Within GGA-PBE, GaAlNP (Pmm2) (+1% biaxial strain in the (001) plane, other dimensions held) is found to have a mean distance to the closest neighbouring atom of 2.099 Å, a minimum distance from P to its nearest neighbors of 2.304 Å and a first-shell P bond distance (max.) of 2.331 Å.